InGaZnO₄ in the amorphous phase, O atom (bonded to 1 In, 1 Ga and 1 Zn; 2.79 Å from the defect) at an O vacancy holding two H (charge +2; as one H on metal and a hydroxyl; the missing O was bonded to 3 In and 1 Zn; nearest metals Zn at 1.7 Å, In at 2.2 Å, In at 2.3 Å, In at 2.5 Å and Zn at 3.0 Å) / r2SCAN (remark: not checked against measurements; a learned potential made the glass; without the cell's charged background, about 0.2 eV higher per unit of positive charge; with the core hole its sign may differ) / initial-state O 1s core-level shift (CLS) from the mean O binding energy in the defect-free film -0.02 eV / O 1s binding energy shift in the initial-state approximation, relative to the same atom without the defect 0.03 eV